{"formula": "berndtite (tin disulfide)", "sg": "P3̄m1", "case": "two-dimensional (2D) nanosheet, number of layers: 1", "xc": "DFT (LDA)", "hole effective mass mh* harmonically averaged over directions [m_0]": 0.443}
{"formula": "Cd₃ZnTe₂Se₂", "sg": "Cmm2", "xc": "DFT (LDA)", "hole effective mass mh* harmonically averaged over directions [m_0]": 0.128, "polycrystalline shear modulus in the Voigt-Reuss-Hill approximation [GPa]": 17.89, "VRH Young's modulus [GPa]": 48.34, "highest zone-center phonon frequency of the computed cell [cm^-1]": 195.0}
{"formula": "Mg₃PbO₄", "sg": "I4mm", "xc": "rev-vdW-DF2", "hole effective mass mh* harmonically averaged over directions [m_0]": 1.797, "highest zone-center phonon frequency of the computed cell [cm^-1]": 598.9}
{"formula": "Zn₂ZrTiO₆", "sg": "C2/m", "xc": "PW91", "remark": "doubtful", "hole effective mass mh* harmonically averaged over directions [m_0]": 2.024}
{"formula": "Pb2MoWO8", "sg": "I-4", "xc": "DFT (PBE)", "hole effective mass mh* harmonically averaged over directions [m_0]": 1.583, "highest zone-center phonon frequency of the computed cell [cm^-1]": 892.0, "ΔH_mix relative to PbWO₄ (I41/a) and PbMoO₄ (I41/a) [meV per atom]": 0.253}
{"formula": "AlSb", "sg": "F-43m", "xc": "DFT (r2SCAN)", "hole effective mass mh* harmonically averaged over directions [m_0]": 0.197, "experimental value": "hole mass 0.4 m_e (zincblende, 300 K)"}
{"formula": "Sr₂HfTiO₆", "sg": "I4/m", "xc": "LDA+U", "remark": "doubtful", "hole effective mass mh* harmonically averaged over directions [m_0]": 2.040}
{"formula": "HfZrPbSiO₈", "sg": "I4̄m2", "xc": "mBJ", "remark": "doubtful", "hole effective mass mh* harmonically averaged over directions [m_0]": 1.671}
{"formula": "PbCdSSe", "sg": "P3m1", "xc": "DFT (PBE)", "hole effective mass mh* harmonically averaged over directions [m_0]": 0.522}
{"formula": "In₄SnGeSi₂O₁₄", "sg": "Cm", "xc": "DFT (PBEsol)", "remark": "doubtful", "hole effective mass mh* harmonically averaged over directions [m_0]": 2.857}
{"formula": "Mo₄SSe₄Te₃", "sg": "Pm", "xc": "rev-vdW-DF2", "hole effective mass mh* harmonically averaged over directions [m_0]": 1.428}
{"formula": "NaCoF4", "sg": "Cmmm", "xc": "PBEsol+U", "remark": "doubtful", "hole effective mass mh* harmonically averaged over directions [m_0]": 4.934}
{"formula": "Ga₅PAs₄", "sg": "R3m", "xc": "DFT (PBEsol)", "hole effective mass mh* harmonically averaged over directions [m_0]": 0.098, "polycrystalline shear modulus in the Voigt-Reuss-Hill approximation [GPa]": 45.02, "VRH Young's modulus [GPa]": 111.9, "elastic constant C11 [GPa]": 139.8, "elastic constant C12 [GPa]": 42.51}
{"formula": "Mg3HgZn4S8", "sg": "R3m", "xc": "optB88-vdW", "hole effective mass mh* harmonically averaged over directions [m_0]": 0.412}
{"formula": "ScAl₂GaO₆", "sg": "R3", "xc": "DFT (PBE)", "hole effective mass mh* harmonically averaged over directions [m_0]": 1.701, "ΔH_mix relative to Al₃GaO₆ (R3) and Sc₃GaO₆ (R3) [meV per atom]": 34.74}
{"formula": "CdTeMoO₆", "sg": "P4̄2₁m", "case": "two-dimensional (2D) nanosheet, number of layers: 2", "xc": "rev-vdW-DF2", "hole effective mass mh* harmonically averaged over directions [m_0]": 2.067}